crystal  theory  result
fcc copper(100)/tetragonal tin(IV) fluoride (001) stack  r2SCAN+rVV10  smallest cross-interface atomic separation 2.16 Å; interface dipole -2.34 eV
orthorhombic nickel monosilicide (001)/titanium dioxide (100) [P42/mnm] stack  r2SCAN+rVV10  smallest cross-interface atomic separation 1.67 Å; interface dipole -0.816 eV
Cu3Au-type VIr3(100)/orthorhombic perovskite barium titanate (010) stack  r2SCAN+rVV10  smallest cross-interface atomic separation 1.77 Å; interface dipole 1.55 eV
hexagonal niobium nitride (10-10)/tantalum nitride (11-20) [P-62m] stack  r2SCAN+rVV10  smallest cross-interface atomic separation 2.11 Å
rhombohedral Zr3O(0001)/rhombohedral MgAl2Se4(0001) stack  r2SCAN+rVV10  smallest cross-interface atomic separation 2.69 Å; interface dipole 0.751 eV
P63/mcm Zr5Ge3(10-10) on Pnma CaZrO3(100)  r2SCAN+rVV10  smallest cross-interface atomic separation 2.01 Å; interface dipole 0.675 eV
monoclinic niobium diarsenide (20-1)/cubic xenon(111) stack, lattice match 3  r2SCAN+rVV10  smallest cross-interface atomic separation 3.85 Å; interface dipole 0.264 eV
face-centered cubic silver(100)/orthorhombic magnesium orthosilicate (100) stack  r2SCAN+rVV10  smallest cross-interface atomic separation 2.45 Å; interface dipole 1.15 eV
tetragonal titanium aluminide (001)/orthorhombic Ba3P4(100) stack, lattice match 3  r2SCAN+rVV10  smallest cross-interface atomic separation 2.38 Å
trigonal Sb2Te(0001)/hexagonal zinc sulfide (0001)A [4H polytype] stack  r2SCAN+rVV10  smallest cross-interface atomic separation 2.44 Å; interface dipole -0.416 eV
Pm-3m ScAl3(100) on Pa-3 MgSe2(100)  r2SCAN+rVV10  smallest cross-interface atomic separation 2.43 Å; interface dipole -1.53 eV
P6/mmm YGa2(11-20) on P-3m1 Ge2As2Te5(0001)  r2SCAN+rVV10  smallest cross-interface atomic separation 2.65 Å; interface dipole 0.197 eV
Cmc21 WP2(010) on P6/mmm MgB2(0001), fit 2  r2SCAN+rVV10  smallest cross-interface atomic separation 1.85 Å; work function of WP2 minus that of MgB2 -0.983 eV
orthorhombic chromium monoboride (010)/orthorhombic Te2SO7(010) stack  r2SCAN+rVV10  smallest cross-interface atomic separation 1.93 Å; interface dipole -4.13 eV
hexagonal LaCu2(0001)/β-Zr2N2S(0001) stack  r2SCAN+rVV10  smallest cross-interface atomic separation 2.40 Å; interface dipole -1.21 eV
Pnma Co2Si(001) on R-3m YOF(0001), fit 2  r2SCAN+rVV10  smallest cross-interface atomic separation 2.20 Å; interface dipole 0.968 eV
cubic MgAu(110)/tetragonal lead titanate (100) stack  r2SCAN+rVV10  smallest cross-interface atomic separation 2.01 Å; interface dipole 0.464 eV
hexagonal cobalt(10-11)/orthorhombic disilicon dinitride oxide (010) stack  r2SCAN+rVV10  smallest cross-interface atomic separation 1.97 Å; interface dipole -0.345 eV
tantalum nitride (10-10) [P-6m2]/cubic antiperovskite Ca3PN(100) stack  r2SCAN+rVV10  smallest cross-interface atomic separation 1.88 Å; interface dipole 3.63 eV
P63/mmc Hf(0001) on F-43m SiGe(110)  r2SCAN+rVV10  smallest cross-interface atomic separation 2.54 Å; interface dipole -0.144 eV
orthorhombic Pb2OClF(010)/cubic gallium arsenide (100) stack  r2SCAN+rVV10  smallest cross-interface atomic separation 2.52 Å
Ibam V6Si5(010) on Fm-3m SrO(100)  r2SCAN+rVV10  smallest cross-interface atomic separation 1.89 Å; interface dipole 3.26 eV
rutile-type iridium oxide (100)/titanium dioxide (101) [I41/amd] stack  r2SCAN+rVV10  smallest cross-interface atomic separation 1.86 Å; interface dipole 0.600 eV
tetragonal Y2BiO2(001)/cubic sodium chloride (100) stack  r2SCAN+rVV10  smallest cross-interface atomic separation 3.09 Å; interface dipole 2.36 eV